K₂TlTeS (space group P2₁/m) was studied in r²SCAN+rVV10, where its reflectance (450 nm) equals 21 %, its reflectance (550 nm) equals 19 %, its reflectance (633 nm) equals 16 % and its reflectance (650 nm) equals 17 %.
NiPdIn2 (space group Fm-3m) was studied in DFT (r2SCAN), where its electrons per atom (filled shells, Ni 3d) equals 9.0, its band centre from the Fermi level (filled shells, Ni 3d) equals -1.56 eV, its electrons per atom (filled shells, Pd 4d) equals 9.4, its band centre from the Fermi level (filled shells, Pd 4d) equals -3.59 eV, its electrons per atom (filled shells, In 5s) equals 1.0 and its band centre from the Fermi level (filled shells, In 5s) equals -6.75 eV.
Within DFT (r2SCAN), LaScMgIn (space group F-43m) is found to have an absorption of a small sphere in water (400 to 700 nm) of 15 μm²/μm³ and an absorption of a small sphere in water (700 to 1350 nm) of 4.4 μm²/μm³.
Within r²SCAN+U+rVV10, SrAgFe₂Cl₈ (space group C2/m) is found to have a distance to the next valence band of its spin of 0.32 eV.
Within DFT (r2SCAN), LaCuO₃ (space group Pnma) is found to have an electrons per atom (filled shells, La 5d) of 1.1, a band centre from the valence band top (filled shells, La 5d) of -3.09 eV, an electrons per atom (filled shells, La 4f) of 0.2, a band centre from the valence band top (filled shells, La 4f) of -2.25 eV, an electrons per atom (filled shells, Cu 3d) of 8.9 and a band centre from the valence band top (filled shells, Cu 3d) of -3.70 eV.
Within r²SCAN+U, PbMoP₂O₈ (space group C2/c) is found to have a largest spin moment within a sphere of 1.06 μB and a best other order less best altermagnet of -182 meV per magnetic atom.
cubic zinc indium sulfide was studied in DFT (r2SCAN), where its energy above hull equals 0.0 meV/atom, its cohesive energy equals 3.41 eV/atom and its density equals 4.67 g/cm³. When ZnIn2S4 (Fd-3m) is measured, the density is 4.74 g/cm³ (spinel, prepared at 40 kbar and 670 K, quenched).
Mg2Pd2Au (space group C2/m) was studied in DFT (r2SCAN), where its interband ε2 (3 eV) equals 8.0 and its interband ε2 (5 eV) equals 4.5.
Within DFT (r2SCAN), Mn2TiGe (space group Fm-3m) is found to have a states at the Fermi level per eV per atom of its element (Mn 3d) of 0.63, a states at the Fermi level per eV per atom of its element (Ti 3d) of 0.43, a states at the Fermi level per eV per atom of its element (Ge 4s) of 0.025 and a states at the Fermi level per eV per atom of its element (Ge 4p) of 0.26.
Within DFT (r2SCAN), Pd₃Cu₃Al₂ (space group Pmmm) is found to have a mean Bader basin volume (Pd) of 18.3 Å³, a mean Bader basin volume (Cu) of 12.5 Å³ and a mean Bader basin volume (Al) of 7.0 Å³.
Within r²SCAN+rVV10 shifted to the HSE06 gap, C₁₉H₁₈ClNO (space group P-1) is found to have a refractive index at 589 nm (at 39° from c) of 1.73, a refractive index at 589 nm (at 43° from a) of 1.89 and a refractive index at 589 nm (at 47° from a) of 1.93.
Within r²SCAN+rVV10, TlPdBr3 (space group C2/c) is found to have a distance to the next valence band of 0.26 eV.